First-principles data

formula & space group & system & theory & remark & surface energy [J/m2] \\
\hline
trigonal AuCu$_{2}$ (11$\bar{2}$0) surface & P$\bar{3}$m1 & 4.2 Å film & DFT-PBE & - & 1.14 \\
Pb4SnSe5 & I4/mmm & (100) surface, 6.6 Å film & DFT-PBE & - & 0.46 \\
monoclinic IrCoSi$_{2}$ (1 0 0) surface & P2$_{1}$ & 13.7 Å film & DFT-PBEsol & - & 2.55 \\
Heusler Ru$_{2}$FeSn (1 1 0) surface & - & 8.7 Å film & MACE-MPA-0 (machine-learned potential) & - & 1.64 \\
tetragonal TaSi$_{2}$ (1 0 0) surface & I4/mmm & 9.8 Å film & DFT-PBEsol & doubtful: it includes the strain energy of another functional's geometry & 2.71 \\
D022-TiGa$_{3}$ (1 0 0) surface & - & 3.8 Å film & SCAN & doubtful: it includes the strain energy of another functional's geometry & 1.63 \\
Ga4AlP5 & R3m & (11-20) surface, 7.7 Å film & PET-OMat-S (machine-learned potential) & - & 0.77 \\
Hg6SeTe5 & Cm & (010) surface, 6.8 Å film & Stillinger-Weber (force field) & - & 0.43 \\